Calculated properties

## Pb2ZrTiO6 (R3m), Be_Zr defect
DFT (r2SCAN) results
remark: this charge state isn't settled
nearest-neighbour distance d_NN of Be (neighbour: O), charge 0: 1.54 Å
off-center displacement of Be (charge state 0): 1.04 Å

## rhombohedral BaTiO3, Be_Ti defect
hybrid DFT (HSE06) results
remark: this charge state isn't settled
nearest-neighbour distance d_NN of Be (neighbour: O), charge +2: 1.63 Å
off-center displacement of Be (charge state +2): 0.70 Å
nearest-neighbour distance d_NN of Be (neighbour: O), charge +1: 1.64 Å
off-center displacement of Be (charge state +1): 0.67 Å
nearest-neighbour distance d_NN of Be (neighbour: O), charge -2: 1.59 Å
off-center displacement of Be (charge state -2): 0.79 Å

## HfZrO4 (P-1), Be_Hf defect, alloy with an ordered atomic arrangement
hybrid DFT (HSE06) results
remark: this charge state isn't settled
nearest-neighbour distance d_NN of Be (neighbour: O), charge +2: 1.64 Å
off-center displacement of Be (charge state +2): 0.92 Å
nearest-neighbour distance d_NN of Be (neighbour: O), charge +1: 1.58 Å
off-center displacement of Be (charge state +1): 1.00 Å
nearest-neighbour distance d_NN of Be (neighbour: O), charge -2: 1.54 Å
off-center displacement of Be (charge state -2): 1.05 Å

## fluorite CeO2, Be_Ce defect
DFT (r2SCAN) results
nearest-neighbour distance d_NN of Be (neighbour: O), charge +4: 1.57 Å
off-center displacement of Be (charge state +4): 1.02 Å
nearest-neighbour distance d_NN of Be (neighbour: O), charge +3: 1.60 Å
off-center displacement of Be (charge state +3): 0.99 Å
nearest-neighbour distance d_NN of Be (neighbour: O), charge +2: 1.62 Å
off-center displacement of Be (charge state +2): 0.94 Å